Computed values

crystal, symmetry, method, result
Sc3FePd12, P4/mmm, DFT (r2SCAN), occupation n_3d per Sc atom 1.7; occupied Sc 3d band center relative to the Fermi level -2.59 eV; occupation n_3d per Fe atom 6.3; occupied Fe 3d band center relative to the Fermi level -4.02 eV; occupation n_4d per Pd atom 9.3; occupied Pd 4d band center relative to the Fermi level -2.77 eV
Rb₂ReBr₂Cl₄, #139, r2SCAN+rVV10, occupation n_3p per Cl atom 5.5; occupied Cl 3p band center relative to the valence band maximum -2.84 eV
Ba₃Zn₄Ge₄, #71, DFT (r2SCAN), occupation n_4p per Ge atom 4.0; occupied Ge 4p band center relative to the Fermi level -2.28 eV
V₄ZnGaN₂, #187, DFT (r2SCAN), occupation n_3d per V atom 3.8; occupied V 3d band center relative to the Fermi level -2.56 eV; occupation n_3d per Zn atom 9.9; occupied Zn 3d band center relative to the Fermi level -7.20 eV; occupation n_4s per Ga atom 1.1; occupied Ga 4s band center relative to the Fermi level -6.93 eV
TiNbRhIr, #119, DFT (r2SCAN), occupation n_5d per Ir atom 7.9; occupied Ir 5d band center relative to the Fermi level -3.46 eV
Ba₃Ga₂Si₄, #12, DFT (r2SCAN), occupation n_3p per Si atom 3.3; occupied Si 3p band center relative to the Fermi level -3.27 eV
ZrNi2Zn20, Fd-3m, DFT (r2SCAN), occupation n_4d per Zr atom 4.1; occupied Zr 4d band center relative to the Fermi level -1.97 eV; occupation n_3d per Ni atom 9.1; occupied Ni 3d band center relative to the Fermi level -2.31 eV; occupation n_3d per Zn atom 10; occupied Zn 3d band center relative to the Fermi level -7.81 eV
Ti2FeCoPt2Al2, P-4m2, DFT (r2SCAN), occupation n_5d per Pt atom 8.9; occupied Pt 5d band center relative to the Fermi level -4.82 eV; occupation n_3p per Al atom 2.6; occupied Al 3p band center relative to the Fermi level -3.95 eV
La4RhAg, F-43m, DFT (r2SCAN), occupation n_4d per Ag atom 9.8; occupied Ag 4d band center relative to the Fermi level -4.63 eV
Tl₃MgIn₃Br₈, #166, r2SCAN+rVV10, occupation n_4p per Br atom 5.4; occupied Br 4p band center relative to the valence band maximum -2.59 eV
Pd₄CuIn, #12, DFT (r2SCAN), occupation n_4d per Pd atom 9.4; occupied Pd 4d band center relative to the Fermi level -2.58 eV; occupation n_3d per Cu atom 9.8; occupied Cu 3d band center relative to the Fermi level -2.29 eV; occupation n_5s per In atom 1.1; occupied In 5s band center relative to the Fermi level -6.56 eV
C24H34Cl2N4NiO4P2S4, P-1, r2SCAN+rVV10, occupation n_2p per C atom 2.8; occupied C 2p band center relative to the valence band maximum -5.92 eV; occupation n_3p per P atom 1.3; occupied P 3p band center relative to the valence band maximum -6.84 eV; occupation n_2p per O atom 4.4; occupied O 2p band center relative to the valence band maximum -5.48 eV
MnZn₂H₅, #44, DFT (r2SCAN), occupation n_3d per Mn atom 6.5; occupied Mn 3d band center relative to the valence band maximum -1.79 eV; occupation n_3d per Zn atom 10; occupied Zn 3d band center relative to the valence band maximum -7.34 eV; occupation n_1s per H atom 1.4; occupied H 1s band center relative to the valence band maximum -5.76 eV
Sr3Ge4Si2, C2/m, DFT (r2SCAN), occupation n_4s per Ge atom 1.5; occupied Ge 4s band center relative to the Fermi level -8.73 eV; occupation n_4p per Ge atom 3.2; occupied Ge 4p band center relative to the Fermi level -3.06 eV; occupation n_3p per Si atom 3.1; occupied Si 3p band center relative to the Fermi level -3.48 eV
Zr₂Zn₂InGa, #187, DFT (r2SCAN), occupation n_5p per In atom 2.9; occupied In 5p band center relative to the Fermi level -2.92 eV; occupation n_4s per Ga atom 1.3; occupied Ga 4s band center relative to the Fermi level -7.06 eV; occupation n_4p per Ga atom 2.9; occupied Ga 4p band center relative to the Fermi level -2.86 eV
Rh2PtCu, I-4m2, DFT (r2SCAN), occupation n_4d per Rh atom 8.2; occupied Rh 4d band center relative to the Fermi level -2.82 eV; occupation n_5d per Pt atom 8.9; occupied Pt 5d band center relative to the Fermi level -3.79 eV; occupation n_3d per Cu atom 9.7; occupied Cu 3d band center relative to the Fermi level -2.53 eV
C₂₂H₃₂N₂NiO₁₀, #1, r2SCAN+rVV10, occupation n_2p per N atom 3.3; occupied N 2p band center relative to the valence band maximum -5.17 eV; occupation n_1s per H atom 0.6; occupied H 1s band center relative to the valence band maximum -6.09 eV; occupation n_3d per Ni atom 8.3; occupied Ni 3d band center relative to the valence band maximum -1.62 eV
TiCrNi₁₄, #123, DFT (r2SCAN), occupation n_3d per Ti atom 3.0; occupied Ti 3d band center relative to the Fermi level -2.90 eV; occupation n_3d per Cr atom 5.1; occupied Cr 3d band center relative to the Fermi level -2.60 eV; occupation n_3d per Ni atom 8.8; occupied Ni 3d band center relative to the Fermi level -2.28 eV
C₉H₁₁N₃O₂S, #2, r2SCAN+rVV10, occupation n_2p per N atom 3.3; occupied N 2p band center relative to the valence band maximum -6.08 eV; occupation n_3p per S atom 4.5; occupied S 3p band center relative to the valence band maximum -1.90 eV
Mg2B2O5, P-1, DFT (r2SCAN), occupation n_2p per B atom 1.1; occupied B 2p band center relative to the valence band maximum -4.62 eV; occupation n_2p per O atom 5.1; occupied O 2p band center relative to the valence band maximum -2.80 eV
Pa₂O₄Se, #166, DFT (r2SCAN), occupation n_6d per Pa atom 1.6; occupied Pa 6d band center relative to the valence band maximum -5.02 eV; occupation n_5f per Pa atom 1.5; occupied Pa 5f band center relative to the valence band maximum -3.58 eV; occupation n_2p per O atom 4.5; occupied O 2p band center relative to the valence band maximum -4.36 eV
Cs₂ReI₂Br₄, #139, r2SCAN+rVV10, occupation n_4p per Br atom 5.4; occupied Br 4p band center relative to the valence band maximum -2.17 eV
CsBe₂(HPO₄)(PO₄), #2, DFT (r2SCAN), occupation n_2p per O atom 5.0; occupied O 2p band center relative to the valence band maximum -3.02 eV
Y4Ge2SeS, P2/m, DFT (r2SCAN), occupation n_4d per Y atom 1.9; occupation n_4s per Ge atom 1.4; occupied Ge 4s band center relative to the Fermi level -7.84 eV; occupation n_4p per Ge atom 3.3; occupied Ge 4p band center relative to the Fermi level -1.39 eV; occupation n_4p per Se atom 4.7
Ba₂NiPdZn₆, #225, DFT (r2SCAN), occupation n_3d per Zn atom 10; occupied Zn 3d band center relative to the Fermi level -7.31 eV
TiFe₅Al₄, #123, DFT (r2SCAN), occupation n_3d per Ti atom 2.9; occupied Ti 3d band center relative to the Fermi level -2.02 eV; occupation n_3d per Fe atom 7.0; occupied Fe 3d band center relative to the Fermi level -2.00 eV; occupation n_3p per Al atom 2.4; occupied Al 3p band center relative to the Fermi level -3.91 eV
C₃H₆N₂O, #88, r2SCAN+rVV10, occupation n_2p per N atom 3.9; occupied N 2p band center relative to the valence band maximum -4.99 eV
Sr₂InBi₄, #115, r2SCAN+rVV10, occupation n_5s per In atom 1.2; occupied In 5s band center relative to the Fermi level -5.54 eV; occupation n_5p per In atom 1.9; occupation n_6s per Bi atom 1.8; occupied Bi 6s band center relative to the Fermi level -10.43 eV; occupation n_6p per Bi atom 3.8
YRhAl₁₁, #12, DFT (r2SCAN), occupation n_4d per Y atom 2.2; occupied Y 4d band center relative to the Fermi level -2.64 eV; occupation n_4d per Rh atom 8.5; occupied Rh 4d band center relative to the Fermi level -3.69 eV; occupation n_3p per Al atom 2.1; occupied Al 3p band center relative to the Fermi level -4.45 eV
TaNbIn, I4mm, DFT (r2SCAN), occupation n_5d per Ta atom 3.9; occupied Ta 5d band center relative to the Fermi level -1.68 eV; occupation n_4d per Nb atom 4.3; occupied Nb 4d band center relative to the Fermi level -1.68 eV; occupation n_5s per In atom 1.0; occupied In 5s band center relative to the Fermi level -6.24 eV
BiV₅O₁₀, #1, r2SCAN+U, occupation n_6s per Bi atom 1.8; occupied Bi 6s band center relative to the valence band maximum -10.33 eV; occupation n_6p per Bi atom 1.8; occupied Bi 6p band center relative to the valence band maximum -3.55 eV; occupation n_3d per V atom 3.0; occupied V 3d band center relative to the valence band maximum -3.56 eV
GdMo₂Al₄, #139, DFT (r2SCAN), occupation n_3p per Al atom 2.1; occupied Al 3p band center relative to the Fermi level -3.14 eV